First-principles data

At the HSE06 hybrid DFT level, HfNb3In2 in P1 (-1% biaxial strain in the (001) plane) shows a calculated electronic band gap of 0.00 eV.
At the HSE06 hybrid DFT level, orthorhombic Ni<sub>3</sub>Cu<sub>3</sub>Ga<sub>2</sub> intermetallic in Pmmm, no. 47 ((010) plane strained biaxially by +3%) shows a calculated electronic band gap of 0.00 eV.
At the HSE12 level, cubic silver tetracyanoborate (AgBC<sub>4</sub>N<sub>4</sub>) in P-43m, no. 215 (+1.6% biaxial (001) strain at constant perpendicular cell length) shows a calculated electronic band gap of 6.67 eV.
According to HSE06 hybrid DFT, Mn2YB2 in No. 139 has a calculated electronic band gap of 0.00 eV.